When self-trapped holes (a peroxide at charge +2) in amorphous Ga-Zn oxide (Ga:Zn = 2:1) is calculated with HSE06 (relaxed in HSE06) (remark: a learned potential made the glass; not checked against measurements, and a related check on crystals missed), the standard deviation over sites at the top of the valence band of the effective correlation energy U is 0.37 eV.